SrAl2S4 (#97) by DFT-PBEsol → mean atomic volume 22.8 Å³/atom
Sc2Mo2C3 (#12) by DFT-PBEsol → mean atomic volume 12.7 Å³/atom
MoAl2Cu3 (#5) by DFT-HSE06 → mean atomic volume 13.6 Å³/atom
PdCu6 (P4/mmm) by SevenNet-l3i5 (machine-learned potential) → mean atomic volume 13.4 Å³/atom
RbNaMgO2 (C2/c) by DFT-PBEsol → mean atomic volume 15.8 Å³/atom
LaY5Al4 (#123) by MACE-MPA-0 (machine-learned potential) → mean atomic volume 26.1 Å³/atom
Cs2MgZnTl2F8 (#38) by GAM → mean atomic volume 19.2 Å³/atom
Ni2Nb4S8Te3Se (#1) by rVV10 → mean atomic volume 21.7 Å³/atom